compound & space group & case & functional & remark & result & measured \\
\hline
Mg2CdCaS4 & Cm & - & DFT-r2SCAN & - & lattice constant a 15.29 angstrom; lattice constant b 4.168 angstrom; c lattice constant 7.180 angstrom; ρ 2.700 g/cm³; mean NN distance 2.490 angstrom; lattice angle β of the conventional cell 117.6 degrees & - \\
HgCdSTe & R3m & - & Stillinger-Weber (force field) & - & cell volume per atom 29.0 Å³ per atom & - \\
InGaPAs & Cm & - & DFT-PBEsol & - & cell volume per atom 23.9 Å³ per atom & - \\
HfZr$_{2}$N$_{3}$ & P$\bar{6}$m2 & - & PET-OMAD-S (machine-learned potential) & without LO-TO splitting & highest optical phonon frequency at Γ 635 cm^-1 & - \\
Hf$_{3}$Ru$_{2}$N$_{5}$ & Immm & - & DFT-PBE & - & electronic DOS in a window of about ±0.2 eV centered on the Fermi energy 0.242 states/eV per atom & - \\
SnGe$_{3}$Se$_{4}$ & Pm & -1% uniaxial strain along [100] & DFT-r2SCAN & doubtful & hole effective mass m$_{h}$* harmonically averaged over directions 0.371 m0 & - \\
CrN & I4/mmm & - & DFT-PBE & - & maximum local spin moment 2.090 Bohr magnetons & CrN (phase not stated): ordered moment = 2.36 μB (for Cr, 4.2 K, low-temperature distorted phase, neutron diffraction) \\
Si$_{4}$Ge$_{3}$Sn & Pm & +2% biaxial strain in the (001) plane & DFT-HSE06 & doubtful: the step to a band edge, which was taken from another method's bands, may not hold here & theoretical direct band gap 0.701 eV & - \\
YGaO$_{3}$ & C2/m & - & DFT-PBEsol & - & electron band mass 0.39 m0 & - \\
LaFeZn$_{2}$ & P4/mmm & - & PET-OMat-S (machine-learned potential) & not the ground state & cell volume per atom 18.9 Å³ per atom & - \\
SnBi & Pm$\bar{3}$m & - & DFT-PBE & doubtful & electronic DOS in a window of about ±0.2 eV centered on the Fermi energy 0.609 states/eV per atom & - \\
Hf$_{3}$ZrN$_{4}$ & R$\bar{3}$m & - & DFT-PBE & - & cell volume per atom 11.8 Å³ per atom & - \\
Hf$_{3}$CN$_{2}$ & Immm & - & revPBE & doubtful: it includes the strain energy of another functional's geometry & enthalpy of formation -1.56 eV per atom & - \\
IrAl$_{2}$ & P4/mmm & +1.5% uniaxial strain along [110], other dimensions held & DFT-PBEsol & - & lowest zone-center optical phonon frequency (negative if imaginary) 186.0 cm^-1 & - \\
CoAuC$_{2}$Se$_{2}$ & Pc & -0.5% biaxial strain in the (001) plane & PET-OMat-S (machine-learned potential) & - & ΔE vs. the undeformed cell 0.552 meV per atom; mean biaxial stress (tension positive) -1.327 GPa & - \\
Zr$_{2}$Fe$_{3}$Ga & P6$_{3}$/mmc & - & PET-OMat-S (machine-learned potential) & - & cell volume per atom 14.9 Å³ per atom & - \\